DFT results

Ra2MnPoO6 [Fm-3m] by r2SCAN+U -> computed minimum direct band gap 0.54 eV
K4(SO4)Te [P3m1, trigonal] by HSE06 -> computed minimum direct band gap 3.95 eV
Y2Th5O13 [P1] by r²SCAN -> computed minimum direct band gap 4.35 eV
In2BrCl [Amm2] by HSE06 -> computed minimum direct band gap 1.70 eV
NaBePO4 [Cm, monoclinic] by HSE06 -> computed minimum direct band gap 6.87 eV, density 2.61 g/cm^3, energy relative to competing phases 23 meV per atom [experimental value: NaBePO4 (beryllonite, P21/c): density = 2.82 g/cm³]
Cs2GeI2Br4 [I4/mmm, tetragonal] by HSE06 -> computed minimum direct band gap 0.92 eV
Li5ON [P63/mmc, hexagonal] by PBE -> computed minimum direct band gap 2.37 eV
InOF [Fddd, orthorhombic] by HSE06 -> computed minimum direct band gap 3.11 eV
cubic perovskite CsMgF3 by PBE0 -> computed minimum direct band gap 9.77 eV, density 4.78 g/cm^3, energy relative to competing phases 63 meV per atom
defect chalcopyrite CdGa2S4 [I-4] by HSE06 -> computed minimum direct band gap 3.31 eV [experimental value: smallest direct gap = 3.25 eV (thiogallate, 300 K, forbidden transition, optical)]
M-type LuTaO4 [C2/c] by r2SCANh -> computed minimum direct band gap 5.68 eV, density 9.87 g/cm^3, energy relative to competing phases -61 meV per atom [experimental value: LuTaO4 (phase not stated): density = 9.75 g/cm³]
Li2BeO2 [P21/c] by HSE06 -> computed minimum direct band gap 7.56 eV